According to SG4, orthorhombic HfTa$_2$C (space group Cmmm, no. 65) (uniaxially strained by +1% along [100]) has a DOS within ~0.2 eV of E$_F$ of 0.489 states/eV per atom, a mean Fermi speed of 4.239 10⁵ m/s, a strain energy E$_s$ of 1.569 meV atom⁻¹ and a uniaxial tensile stress (negative in compression) of 3.209 GPa.